| Crystal | Case | Theory | Remark | Shortest Zr–Cl bond [Å] | Longest Zr–Cl bond [Å] | Distance from Zr to the nearest surface O atom [Å] | Longest Zr–O bond length to the surface [Å] | Height along the surface normal, measured from the adsorbate-free slab's topmost heavy atom [Å] |
|---|---|---|---|---|---|---|---|---|
| AlN(0001), with OH on three in four of the top Al atoms and H2O on the rest | Zr atom (bonded to 4 Cl, and to 3 O of the surface) of intact adsorbed ZrCl4, coverage 1.00 per nm² | r2SCAN+rVV10 | the slab has an unscreened polarization field; the surface is metastable, as it has a lower form; partly dissociated, with a bond stretched by over 18%; a bond of the surface opens | 2.44 | 2.74 | 2.15 | 2.31 | 1.5 |